Computed values

| formula | space group | case | theory | remark | result |
|---|---|---|---|---|---|
| amorphous In2O3 (a-In2O3) | - | In atom (bonded to 6 O; 3.40 Å from the defect) at an O vacancy holding two H (charge 0; as two H on metals; the missing O was bonded to 4 In; nearest metals In at 1.8 Å, In at 2.4 Å, In at 2.5 Å, In at 3.1 Å and In at 3.7 Å) | HSE06 on r²SCAN geometries | such values missed their lab check, which had only other elements; a learned potential made the glass; the sign means little, as η is near 1 | C_Q(¹¹⁵In) 94 MHz |
| an isolated pair of neutral Co and Sn atoms | - | lowest electronic state found, classical scattering by the repulsive part of the potential, Co striking Sn at rest, by laboratory energy | scalar-relativistic r²SCAN | not checked against measurements | nuclear stopping cross-section Sn(E) at E = 150 eV 289 eV Å²; nuclear stopping cross-section Sn(E) at E = 449 eV 547 eV Å²; nuclear stopping cross-section Sn(E) at E = 1496 eV 977 eV Å²; nuclear stopping cross-section Sn(E) at E = 4489 eV 1570 eV Å² |
| the reaction SiHOCH(CH2N(CH3)2)(CH3)* → dmap* + SiH* on Ni-terminated δ-Ni2Si(100) (axes b < a < c) | - | dmap: 1-dimethylamino-2-propoxide | harmonic transition-state theory on RPBE//rev-vdW-DF2 | - | log10 of the forward rate constant in s⁻¹ at 200 °C 0.5; log10 of the forward rate constant in s⁻¹ at 300 °C 2.6; log10 of the forward rate constant in s⁻¹ at 400 °C 4.0; common logarithm of the rate constant of the back reaction in s⁻¹ per site, at 300 °C and unit coverages 4.5 |
| TiSi | Pnma | interstitial B, most stable site, B next to 2 Si and 4 Ti, B taken from α-rhombohedral B | PBEsol on rescaled r²SCAN geometries | not checked against measurements | solution energy E_sol excluding zero-point energy 1.30 eV |
| amorphous Ga-Zn mixed oxide with a molar Ga-to-Zn ratio of 1:5 | - | Zn atom (with a share of the trapped electrons; neighbours O at 1.94, 1.95 and 1.99 Å; nearest metal Zn at 2.58 Å; 2.07 Å from the defect) at an O vacancy (charge 0; the missing O was bonded to 4 Zn; nearest metals Zn at 1.5 Å, Zn at 1.7 Å, Zn at 2.0 Å, Zn at 2.1 Å and Zn at 2.8 Å) | DFT-r2SCAN | such values missed their lab check; a learned potential made the glass | C_Q(⁶⁷Zn) 21.2 MHz; ηQ 0.43 |
| gaseous RuF(CO) | - | name: carbonylfluororuthenium | B2GP-PLYP-D3(BJ)//ωB97X-D3(BJ) | not checked against measurements | vertical electron affinity (VEA) 2.20 eV; adiabatic electron affinity (EA_a) 2.47 eV; vertical electron detachment energy of the anion 2.66 eV |
| Sn substituting for one Ti atom at a depth of 4.0 Å in Al-terminated Al3Ti(110) | - | structural relaxation displaces tin from the site | RPBE on rescaled rev-vdW-DF2 geometries | the same calculation in rev-vdW-DF2 missed its lab check on pure metals | E_f(Sn_Ti) with μ_Sn from solid α-Sn and μ_Ti from solid Ti 2.32 eV |
| 3R-MoS2 | - | P_Mo center | r²SCAN+rVV10 | - | Bader charge on P for defect charge state q = 0 0.76 e; Bader charge on P for defect charge state q = -1 0.77 e |
| the reaction Ru(tmm)* + O* → Ru(CH2C(CH)CH2)* + OH* on Ru(0001) | - | tmm: trimethylenemethane | rev-vdW-DF2 | - | d(C–H) at the transition state for the bond being cleaved 1.52 Å; H-O bond length in the transition state (forming bond) 1.27 Å; magnitude of the imaginary frequency at the transition state in the rigid-slab approximation 1550 cm⁻¹; net charge on the adsorbate at the saddle point (Bader partitioning) -1.10 e; ZPE(TS) − ZPE(reactant state) -0.08 eV |
| α-cristobalite SiO2(101) at a single-silanol coverage of 4.9 groups/nm² | - | etch step (*O)3SiCl + HF(g) → (*O)2SiClF + *OH (HF breaking the Si-O back bond), supercell cross-section 1.63 nm² | r²SCAN+rVV10 | - | E_HOMO (slab, before reaction, vs. vacuum) -8.23 eV; lowest unoccupied level of the slab relative to the vacuum level before reaction -1.58 eV; transition-state shift in the cell's outward dipole moment, referenced to the surface before the step -0.03 e Å |
| Cl-covered Si(001)-2×1 | - | reaction P(SiH3)3(g) + Cl* → P(SiH3)2* + SiH3Cl(g) (exchange with a surface group; the two bonds swap partners) at a surface Ge atom next to Si, 2.36 nm² cell | rev-vdW-DF2//r²SCAN+rVV10 | not checked against measurements; includes a rearrangement after desorption | ΔE_des of the gaseous product -0.34 eV |
| NH3 adsorbed on Al/Co-terminated CoAl(110) | - | cell cross-section 0.91 nm^2 | harmonic free energies on rev-vdW-DF2 | not checked against measurements; rough, and ignores reactions | θeq(200 °C, 10 Pa NH3) 0.0 per nm²; θeq(300 °C, 10 Pa NH3) 0.0 per nm²; θeq(400 °C, 10 Pa NH3) 0.0 per nm² |
| gas-phase dissociation Ru(allyl)2(CO)2 → Ru(allyl)(CO)2 + allyl | - | - | PBE0-D3(BJ)//ωB97X-D3(BJ) | not checked against measurements | bond dissociation energy (BDE) at 0 K 2.28 eV |
| wurtzite polymorph of GaN | - | (0001) film, -1% epitaxial strain | r²SCAN+rVV10 | - | mean Z*⊥(Ga), perpendicular to c 2.62 e; mean BEC of Ga along c 2.76 e; mean Z*⊥(N), perpendicular to c -2.62 e; mean BEC of N along c -2.76 e |
| SiH(CH3)3 + Si2H6 → SiH2(CH3)2 + CH3SiH2SiH3 (gas-phase ligand exchange) | - | - | r²SCAN-D4//ωB97X-D3(BJ) | not checked against measurements | enthalpy change from reactants to products at 298 K 5.9 kJ/mol |
| gaseous Co(MeCp)⁻ | - | quartet, anion of: (methylcyclopentadienyl)cobalt | PBE0-D3(BJ)//ωB97X-D3(BJ) | the doublet is spin-contaminated, so the true gap may differ much | electronic energy difference E(doublet) − E(quartet) 0.28 eV |
| Si adatom on Si-terminated A15 Mo3Si(110) | - | non-reconstructed surface, lowest-γ termination | DFT-PBEsol | the same calculation in r2SCAN missed its lab check on pure metals' adatoms | activation energy for migration along [001] 0.45 eV; sum of formation and migration energies for diffusion along [001], stoichiometric composition at 300 °C 0.86 eV; migration barrier across [001] 1.25 eV; diffusion activation energy normal to [001], including the defect formation energy, for the stoichiometric crystal at 300 °C 1.67 eV |
| beta-Ga2O3 | C2/m | interstitial F | DFT-r2SCAN | - | Bader charge on F for defect charge state q = -1 -0.82 e |
| amorphous phase of In-Ga-Zn-O with 1:2:1 cation stoichiometry | - | O atom (neighbours Ga at 1.85 Å (which has 4 O), Zn at 1.94 Å (5 O), In at 2.10 Å (6 O); H at 2.10 Å; 2.1 Å from the defect) at interstitial H (charge 0; as unbonded H; nearest metals Zn at 2.3 Å, Ga at 2.5 Å, Zn at 2.7 Å, Ga at 2.7 Å and In at 2.7 Å) | HSE06 on r²SCAN geometries | a learned potential made the glass; this form is never the stable one in HSE06 | s-projected atomic spin population (PAW sphere) 0.008 electrons; p-projected spin density integrated over the atomic PAW sphere 0.084 electrons |
| gaseous CHF2Cl | - | name: chlorodifluoromethane | CCSD(T)//ωB97X-D3(BJ) | - | vertical ionization potential 12.58 eV; adiabatic ionization energy (AIE) 11.95 eV |
| Zn on free-standing graphene with an O_4 divacancy (O substituting rim carbons) | - | - | RPBE on r²SCAN+rVV10 geometries | not checked against measurements | cross-layer diffusion barrier starting at the landing site 3.85 eV |
| AuAl2 | Fm-3m, No. 225 | - | DFT-r2SCAN | - | clamped-ion bulk modulus under uniform strain 119 GPa |
| gas-phase silylation reaction Ti(CH3)Cl3 + Si2H6 → Ti(SiH3)Cl3 + SiH3CH3 | - | - | CCSD(T)//ωB97X-D3(BJ) | not checked against measurements | enthalpy change from reactants to products at 298 K 2.3 kJ/mol |
| zinc-blende GaAs | F-43m | N on As's site next to interstitial H, charge +1, C3v symmetry, local vibrational mode: the 4th highest of 4 | DFT-r2SCAN | - | harmonic frequency shift on replacing the defect's hydrogen with deuterium -10.7 cm⁻¹; ν(H)/ν(D) (harmonic, H → D at the defect) 1.027; change in harmonic vibrational frequency on ¹⁵N labelling of the ¹⁴N atom of the defect -10.9 cm⁻¹ |